Simulation summary

At the r2SCAN level, MgIn2Te4 (I-4) shows a lattice thermal conductivity along the most conductive direction at 300 K (BTE, r2SCAN) of 3.60 W/(m·K). According to r2SCAN, enargite-type copper thiophosphate has a lattice thermal conductivity along the most conductive direction at 300 K (BTE, r2SCAN) of 5.73 W/(m·K). At the r2SCAN level, monoclinic Gd3As2Te (C2/m, #12) (temperature: 300) (remark: without scattering by electrons or spins; metallic, and in good metals electrons carry most of the heat; the lattice part leaves out scattering by electrons, so may be too high) shows a lattice thermal conductivity along the most conductive direction at 300 K (BTE, r2SCAN) of 9.92 W/(m·K), a direction-averaged phonon thermal conductivity of the isotopically pure crystal at 300 K from the Boltzmann transport equation with r2SCAN of 9.42 W/(m·K), a lattice thermal conductivity κa at 300 K from r2SCAN BTE calculations of 9.67 W/(m·K), a BTE-calculated b-direction phonon thermal conductivity κph at 300 K in r2SCAN of 8.62 W/(m·K) and a κL along c at 300 K (r2SCAN-BTE) of 9.70 W/(m·K). At the r²SCAN+rVV10 level, monoclinic calcium metavanadate (C2/m, #12) shows a lattice thermal conductivity along the most conductive direction at 300 K (BTE, r2SCAN) of 5.95 W/(m·K). At the r²SCAN+rVV10 level, orthorhombic Sc2SeS2 (Fddd, #70) (temperature: 300) shows a lattice thermal conductivity along the most conductive direction at 300 K (BTE, r2SCAN) of 6.16 W/(m·K), a direction-averaged phonon thermal conductivity of the isotopically pure crystal at 300 K from the Boltzmann transport equation with r2SCAN of 5.79 W/(m·K), a Γ_4ph/Γ_total of heat-carrying phonons at 300 K (r2SCAN, BTE) of 3.8 %, a phonon mean free path at 50% cumulative lattice thermal conductivity at 300 K (BTE, r2SCAN) of 69.7 nm, a lattice thermal conductivity κa at 300 K from r2SCAN BTE calculations of 6.16 W/(m·K) and a BTE-calculated b-direction phonon thermal conductivity κph at 300 K in r2SCAN of 5.57 W/(m·K). According to r2SCAN, orthorhombic Ac2GeO5 (Pnma, #62) has a lattice thermal conductivity along the most conductive direction at 300 K (BTE, r2SCAN) of 1.74 W/(m·K). According to r2SCAN, orthorhombic AlSiCN (Pmn2_1, #31) (temperature: 300) has a lattice thermal conductivity along the most conductive direction at 300 K (BTE, r2SCAN) of 294.27 W/(m·K), a direction-averaged phonon thermal conductivity of the isotopically pure crystal at 300 K from the Boltzmann transport equation with r2SCAN of 262.08 W/(m·K), a Γ_4ph/Γ_total of heat-carrying phonons at 300 K (r2SCAN, BTE) of 1.6 %, a phonon mean free path at 50% cumulative lattice thermal conductivity at 300 K (BTE, r2SCAN) of 441.7 nm, a lattice thermal conductivity κa at 300 K from r2SCAN BTE calculations of 294.27 W/(m·K) and a BTE-calculated b-direction phonon thermal conductivity κph at 300 K in r2SCAN of 237.48 W/(m·K). At the r2SCAN level, tetragonal ordered Mg0.5Hg0.5SiP2 (I-4, #82) shows a lattice thermal conductivity along the most conductive direction at 300 K (BTE, r2SCAN) of 7.40 W/(m·K). According to r²SCAN+rVV10, Ta2Se9 (P-1) has a lattice thermal conductivity along the most conductive direction at 300 K (BTE, r2SCAN) of 3.60 W/(m·K). According to r²SCAN+rVV10, triclinic Ta2S9 (P-1, #2) has a lattice thermal conductivity along the most conductive direction at 300 K (BTE, r2SCAN) of 7.00 W/(m·K). At the r²SCAN+rVV10 level, CsGaS2-mC16 shows a lattice thermal conductivity along the most conductive direction at 300 K (BTE, r2SCAN) of 3.82 W/(m·K). According to r2SCAN, orthorhombic CdSiN2 (Pna2_1, #33) has a lattice thermal conductivity along the most conductive direction at 300 K (BTE, r2SCAN) of 28.68 W/(m·K). At the r2SCAN level, orthorhombic SrTa8O14 (Pbam, #55) shows a lattice thermal conductivity along the most conductive direction at 300 K (BTE, r2SCAN) of 7.30 W/(m·K). At the r²SCAN+rVV10 level, orthorhombic Bi2GeO5 (Cmc2_1, #36) shows a lattice thermal conductivity along the most conductive direction at 300 K (BTE, r2SCAN) of 2.28 W/(m·K). According to r2SCAN, orthorhombic BaSeF (Cmce, #64) (temperature: 300) has a lattice thermal conductivity along the most conductive direction at 300 K (BTE, r2SCAN) of 1.84 W/(m·K), a direction-averaged phonon thermal conductivity of the isotopically pure crystal at 300 K from the Boltzmann transport equation with r2SCAN of 1.67 W/(m·K), a Γ_4ph/Γ_total of heat-carrying phonons at 300 K (r2SCAN, BTE) of 10.4 %, a phonon mean free path at 50% cumulative lattice thermal conductivity at 300 K (BTE, r2SCAN) of 15.2 nm, a lattice thermal conductivity κa at 300 K from r2SCAN BTE calculations of 1.35 W/(m·K) and a BTE-calculated b-direction phonon thermal conductivity κph at 300 K in r2SCAN of 1.81 W/(m·K). According to r2SCAN, calcite-type gallium borate has a lattice thermal conductivity along the most conductive direction at 300 K (BTE, r2SCAN) of 17.51 W/(m·K). According to r²SCAN+rVV10, tetragonal ordered Mg0.5Hg0.5Te (P-4m2, #115) has a lattice thermal conductivity along the most conductive direction at 300 K (BTE, r2SCAN) of 1.30 W/(m·K). According to r2SCAN, BaGeS3 (P21/c) has a lattice thermal conductivity along the most conductive direction at 300 K (BTE, r2SCAN) of 1.14 W/(m·K). At the r2SCAN level, monoclinic Li2PdO3 (C2/m, #12) shows a lattice thermal conductivity along the most conductive direction at 300 K (BTE, r2SCAN) of 7.51 W/(m·K). At the r2SCAN level, Lu4Hf3O12 (P-1) (temperature: 300) shows a lattice thermal conductivity along the most conductive direction at 300 K (BTE, r2SCAN) of 6.83 W/(m·K), a direction-averaged phonon thermal conductivity of the isotopically pure crystal at 300 K from the Boltzmann transport equation with r2SCAN of 5.88 W/(m·K), a Γ_4ph/Γ_total of heat-carrying phonons at 300 K (r2SCAN, BTE) of 4.6 %, a phonon mean free path at 50% cumulative lattice thermal conductivity at 300 K (BTE, r2SCAN) of 63.9 nm, a lattice thermal conductivity κa at 300 K from r2SCAN BTE calculations of 5.84 W/(m·K) and a BTE-calculated b-direction phonon thermal conductivity κph at 300 K in r2SCAN of 6.62 W/(m·K). According to r²SCAN+rVV10, AgGaTeS (Cc) has a lattice thermal conductivity along the most conductive direction at 300 K (BTE, r2SCAN) of 1.09 W/(m·K). According to r2SCAN, orthorhombic MgGa2SiN4 (Pmn2_1, #31) (temperature: 300, grain: 20) has a lattice thermal conductivity along the most conductive direction at 300 K (BTE, r2SCAN) of 78.96 W/(m·K), a direction-averaged phonon thermal conductivity of the isotopically pure crystal at 300 K from the Boltzmann transport equation with r2SCAN of 77.83 W/(m·K), a Γ_4ph/Γ_total of heat-carrying phonons at 300 K (r2SCAN, BTE) of 1.9 %, a phonon mean free path at 50% cumulative lattice thermal conductivity at 300 K (BTE, r2SCAN) of 431.9 nm, a lattice thermal conductivity κa at 300 K from r2SCAN BTE calculations of 78.96 W/(m·K) and a BTE-calculated b-direction phonon thermal conductivity κph at 300 K in r2SCAN of 69.15 W/(m·K). According to r²SCAN+rVV10, InGa2Sb3 (Cc) has a lattice thermal conductivity along the most conductive direction at 300 K (BTE, r2SCAN) of 14.14 W/(m·K). According to r2SCAN, Mg2HgZnS4 (I-42m) has a lattice thermal conductivity along the most conductive direction at 300 K (BTE, r2SCAN) of 4.29 W/(m·K). At the r2SCAN level, trigonal BaPbTeO6 (P312, #149) shows a lattice thermal conductivity along the most conductive direction at 300 K (BTE, r2SCAN) of 4.42 W/(m·K). According to r2SCAN, tetragonal CsAcNb2O7 (P4/mmm, #123) has a lattice thermal conductivity along the most conductive direction at 300 K (BTE, r2SCAN) of 3.95 W/(m·K). At the r2SCAN level, monoclinic ZnBe2Te3 (Cc, #9) shows a lattice thermal conductivity along the most conductive direction at 300 K (BTE, r2SCAN) of 18.68 W/(m·K) and a lattice thermal conductivity enhancement on isotopic purification at 300 K (r2SCAN) of 7.93 %. At the r2SCAN level, Ag2InBS4 (I-4) shows a lattice thermal conductivity along the most conductive direction at 300 K (BTE, r2SCAN) of 0.72 W/(m·K). According to r2SCAN, double perovskite Sr2LuBiO6 has a lattice thermal conductivity along the most conductive direction at 300 K (BTE, r2SCAN) of 3.98 W/(m·K). At the r2SCAN level, orthorhombic silver(III) oxide (Fdd2, #43) shows a lattice thermal conductivity along the most conductive direction at 300 K (BTE, r2SCAN) of 33.54 W/(m·K) and a proportion of κ_lat remaining with grain-boundary scattering in 50 nm grains at 300 K (r²SCAN meta-GGA) of 37 %. According to r2SCAN, hexagonal MgMoN2 (P6_3/mmc, #194) has a lattice thermal conductivity along the most conductive direction at 300 K (BTE, r2SCAN) of 67.25 W/(m·K). According to r2SCAN, wurtz-stannite Ag2HgGeS4 (Pmn2_1, #31) (temperature: 300) has a lattice thermal conductivity along the most conductive direction at 300 K (BTE, r2SCAN) of 0.45 W/(m·K), a direction-averaged phonon thermal conductivity of the isotopically pure crystal at 300 K from the Boltzmann transport equation with r2SCAN of 0.39 W/(m·K), a Γ_4ph/Γ_total of heat-carrying phonons at 300 K (r2SCAN, BTE) of 33.9 %, a phonon mean free path at 50% cumulative lattice thermal conductivity at 300 K (BTE, r2SCAN) of 13.5 nm, a lattice thermal conductivity κa at 300 K from r2SCAN BTE calculations of 0.45 W/(m·K) and a BTE-calculated b-direction phonon thermal conductivity κph at 300 K in r2SCAN of 0.32 W/(m·K).